Computed values

| Formula | Symmetry | Case | Theory | Remark | Result |
|---|---|---|---|---|---|
| MgO (magnesium monoxide) | - | substitutional Li on the Mg site neighboring a Mg-site vacancy (Li_Mg–V_Mg), charge -1, spin 1, about C2v symmetry, nucleus: Mg with 6 O at 2.02 to 2.20 Å, 2.2 Å from the atom with the most spin, mean of 2 alike | PBEsol on HSE06 geometries | the isotropic part lacks core polarization | A_iso(²⁵Mg) 1.40 MHz; ²⁵Mg axial hyperfine parameter b (A∥ = a + 2b) -0.32 MHz |
| (0001)-oriented β-Si3N4 with 6.0 NH2 and 6.0 NH surface species per nm² | - | band of the C-N stretch of N bonded to C and Mo (mixed with the Mo-N stretch of N bonded to C and Mo; the higher in wavenumber of 2 such; one mode per cell) at the reacting site after the step N-H* + Mo(NtBu)2(NMe2)2 → N-Mo(NtBu)2(NMe2)* + HNMe2, in-plane cell area of 1.5 nm² | PBEsol | such values missed their lab check in r2SCAN+rVV10; the product may have lower forms | band position (harmonic approximation) 1266 cm^-1 |
| Ti(CH3CH(CH3)O)4 adsorbed on Si-terminated C54-TiSi2(111) precovered with 7.7 CH3 per nm² | - | in-plane cell area 1.82 nm² | rev-vdW-DF2 | the surface itself rearranges; an adsorbed state may be short-lived | longest C-C bond length in the adsorbate 1.53 angstrom; max. Ti-O bond length (adsorbate) 1.83 angstrom; C–O bond distance in the adsorbate 1.42 angstrom |
| BN | F-43m | C on N's site next to a vacancy of N, charge -1, spin 1/2, about Cs symmetry, nucleus: B with 2 N at 1.53 to 1.54 Å and 1 C at 1.56 Å, 2.53 Å from the atom with the most spin | r²SCAN on HSE06 geometries | - | nuclear quadrupole coupling constant of ¹¹B 2.40 MHz; ∫(ρ↑ − ρ↓) dV over the atom's Voronoi cell 0.123 electrons |
| amorphous Al2O3 with 7.2 OH per nm² | - | C atom (in C12H31MoN4; bonded to N and 3 C; one of 2 alike) of reacted Mo(NtBu)2(NMe2)2 (turned into C12H31MoN4 (with H from the slab, on O)), coverage 0.45 per nm² | HSE06 ΔSCF on r²SCAN+rVV10 geometries | not checked against measurements; one small patch, and a learned potential made the glass; the surface is metastable, as it has a lower form; other products may be lower | core-level C 1s binding-energy shift (relative to C bonded to N and 3 C in gaseous Mo(NtBu)2(NMe2)2) 0.52 eV |
| body-centered tetragonal niobium(IV) oxide | I4_1/a | H interstitial (H_i) | HSE06 | this charge state isn't settled | distance between H and its nearest neighbor O in the +1 charge state 0.97 angstrom |
| hydroxylated α-cristobalite SiO2(101) (single silanols, 4.9 OH/nm²) | - | reaction O-SiMe(OMe)2* + H2O → O-SiMe(OH)(OMe)* + MeOH (co-reactant's ligand exchange; following O-H* + SiMe(OMe)3 → O-SiMe(OMe)2* + MeOH; the grafted Si is bonded to one O of the surface), in-plane supercell area of 1.63 nm² | RPBE//r²SCAN+rVV10 | not checked against measurements | E_ads before reaction (negative = bound) -0.34 eV; energy of the separated products relative to the separated reactants -0.01 eV; overall reaction energy at the most favourable site found (isolated reactants → isolated products) -0.11 eV; net energy change for adsorption plus surface reaction, starting from separated reactants and excluding product desorption -0.28 eV; energy change on desorption of the product molecule (adsorbed → gas) 0.28 eV |
| the transition state of the gas-phase reaction CoCp2 + Si(OCH3)(OSiH3)3 → Co(CH3O)Cp + Si(OSiH3)3(cyclo[CHCHCHCHCH]) | - | quartet path; second reactant: a molecular model of a methoxy group; surface modeled: silica | ωB97X-D3(BJ) | another of the model's groups binds in the highest saddle, which may lie too low | distance between the Si and C atoms of the bond being made 2.52 angstrom; Mayer bond order of the developing silicon–carbon bond 0.33 |